Calculated properties

[DFT (LDA)] monoclinic MgTlI3 (No. 11): electron effective mass m* = 0.40 m_0
[MS2] orthorhombic Mg2ZnSTe2 (No. 44): electron effective mass m* = 0.22 m_0
[HLE17] trigonal Mg2In2S3Te2 (No. 164): electron effective mass m* = 0.40 m_0
[vdW-DF3-opt2] hexagonal CsAgTe (No. 187): electron effective mass m* = 0.07 m_0
[DFT-PBEsol] rhombohedral Na4CaSb2 (No. 166): electron effective mass m* = 0.09 m_0
[mBEEF] orthorhombic Ga3Al2P3Sb2 (No. 44): electron effective mass m* = 0.32 m_0
[DFT-PBEsol] cubic Na2RuZnC6N6 (No. 225): electron effective mass m* = 0.76 m_0
[DFT-PBEsol] tetragonal CuScSe2 (No. 122): electron effective mass m* = 1.07 m_0